Simulation summary

| compound | symmetry | case | functional | calculated largest energy gap near the Fermi level [eV] | calculated electronic gap between occupied and empty levels [eV] |
|---|---|---|---|---|---|
| Sb2Se3 | - | As substitutional on Se (As_{Se}) (site 2 of 3) in a sheet, 16.7% As substitution | DFT (LDA) | 0.622 | 0.000 |
| Al3SbP2 | Cc, No. 9 | neutral vacancy on the P sublattice (V_{P}) (site 2 of 2), 36-atom supercell | DFT (LDA) | 0.414 | 0.000 |